DFT results

crystal, symmetry, functional, remark, result
ordered Si0.75Ge0.25O2, No. 5, PBE+D3(BJ), doubtful: it includes the strain energy of another functional's geometry, formation energy per atom -2.50 eV atom⁻¹
ordered BaSe0.25S1.75, No. 1, MACE-MPA-0+D3(BJ) (machine-learned potential), -, average volume per atom 29.8 Å^3/atom